Computed values

With DFT (r2SCAN), we obtain for the (100) surface of In2O3 [C2/m] (11.6 Å film) a surface formation energy of 0.96 J m⁻². Calculations on the (110) TiAu₄ surface [#87] (4.6 Å slab) with DFT (LDA) (remark: doubtful: it includes the strain energy of another functional's geometry) yield a surface formation energy of 1.59 J m⁻². With DFT (LDA), we obtain for the (112̄0) InAl₂N₃ surface [#156] (9.8 Å slab) (remark: doubtful: it includes the strain energy of another functional's geometry) a surface formation energy of 1.91 J m⁻². With DFT-PBE, we obtain for the (010) surface of InGaAlN3 [Cm] (9.7 Å film) (remark: doubtful: it includes the strain energy of another functional's geometry) a surface formation energy of 1.65 J m⁻². Calculations on the (010) ordered W₀.₇₅Mo₀.₂₅ surface [#11] (4.4 Å slab) with PET-OMAD-S (machine-learned potential) yield a surface formation energy of 3.23 J m⁻². Calculations on the (001) face of cadmium(II) oxide (CdO) [#225] (7.2 Å slab) with PBE+D3(BJ) (remark: doubtful: it includes the strain energy of another functional's geometry) yield a surface formation energy of 0.91 J m⁻². In experiments on CdO (Fm-3m), the mean surface energy is 0.5 J/m² (rough surface enthalpy from heat of dissolution of powder, heat of solution calorimetry). With PET-OMat-S (machine-learned potential), we obtain for the (11-20) surface of NiZnInSb [P3m1] (6.4 Å film) a surface formation energy of 0.72 J m⁻². With SCAN, we obtain for the (111) face of elemental iron (Fe) [#225] (17.7 Å slab) (remark: doubtful: it includes the strain energy of another functional's geometry) a surface formation energy of 3.06 J m⁻². When Fe (Im-3m) is measured, the mean surface energy is 2 J/m² (rounded value). Calculations on the (110) surface of NbN [I41md] (13.4 Å film) with MACE-MPA-0+D3(BJ) (machine-learned potential) yield a surface formation energy of 3.33 J m⁻². Calculations on the (11-20) surface of Hg2SSe [P3m1] (4.3 Å film) with DFT-PBEsol yield a surface formation energy of 0.16 J m⁻². Calculations on the (0001) surface of alpha-quartz GeO2 [P3121] (5.7 Å film) with rigid-ion Morse (force field) yield a surface formation energy of 2.29 J m⁻². With MACE-MPA-0 (machine-learned potential), we obtain for the (110) surface of MoFePt2 [P4/mmm] (7.7 Å film) a surface formation energy of 2.21 J m⁻². Calculations on the (100) W₂MoSi₆ surface [#12] (5.9 Å slab) with PET-MAD-S 1.6 (machine-learned potential) yield a surface formation energy of 2.56 J m⁻². Calculations on the (112̄0) ferroelectric LN surface [#161] (5.1 Å slab) with DFT (LDA) (remark: doubtful: it includes the strain energy of another functional's geometry) yield a surface formation energy of 1.33 J m⁻². Calculations on the (001) face of chlorargyrite (silver(I) chloride) (8.2 Å slab) with TPSS (remark: doubtful: it includes the strain energy of another functional's geometry) yield a surface formation energy of 0.11 J m⁻². With DFT-PBEsol, we obtain for the (101) t-zirconium oxide surface (14.7 Å slab) a surface formation energy of 1.17 J m⁻². Experimentally, ZrO2 (tetragonal, P42/nmc) has a mean surface energy of 0.9 J/m² (nanostructure, surface enthalpy, nanocrystalline samples, area from XRD crystallite size, oxide melt solution calorimetry). Calculations on the (100) Co₂ZrSi₂ surface [#139] (3.7 Å slab) with DFT-PBE (remark: doubtful: it includes the strain energy of another functional's geometry) yield a surface formation energy of 2.41 J m⁻². Calculations on the (001) face of tin(IV) sulfide (SnS₂) [#227] (5.3 Å slab) with PW91 (remark: doubtful: it includes the strain energy of another functional's geometry) yield a surface formation energy of 0.28 J m⁻². Calculations on the (010) In₂AlP₃ surface [#44] (18.2 Å slab) with RPBE (remark: doubtful: it includes the strain energy of another functional's geometry) yield a surface formation energy of 0.51 J m⁻². With DFT-PBEsol, we obtain for the (100) Li₂Sn₅ surface [#127] (5.1 Å slab) a surface formation energy of 0.52 J m⁻². Calculations on the (010) surface of La2NiSnO6 [P21/c] (8.7 Å film) with CHGNet 0.3.0 (machine-learned potential) yield a surface formation energy of 0.79 J m⁻². With DFT-PBE, we obtain for the (10-10) surface of Cu2InGaO4 [P-3m1] (13.6 Å film) (remark: doubtful: it includes the strain energy of another functional's geometry) a surface formation energy of 0.58 J m⁻². With DFT-PBEsol, we obtain for the (100) In₃P₂Sb surface [#119] (4.3 Å slab) a surface formation energy of 0.47 J m⁻². With SevenNet-0 (machine-learned potential), we obtain for the (100) YFe₂Si₂ surface [#139] (7.8 Å slab) a surface formation energy of 1.81 J m⁻².